Calculated properties

compound; system; theory; remark; result
WH₂(CH₃)₄···BH₂CH₃ product complex formed by gas-phase ligand exchange between WH(CH₃)₅ and BH₃; multiplicity = 1; PBE0-D3(BJ)//ωB97X-D3(BJ); not checked against measurements; enthalpy at 298 K relative to the separated reactants -169.2 kJ/mol
rhombohedral BaTiO₃; Mn_Ba; DD-RSH-CAM; this charge state isn't settled; "distance from the Mn atom to its nearest neighbour, O (charge +5) 1.72 Å; displacement of the Mn atom from the lattice site (charge +5) 1.37 Å; distance from the Mn atom to its nearest neighbour, O (charge +1) 1.89 Å; displacement of the Mn atom from the lattice site (charge +1) 1.37 Å; distance from the Mn atom to its nearest neighbour, O (charge 0) 2.14 Å; displacement of the Mn atom from the lattice site (charge 0) 0.88 Å"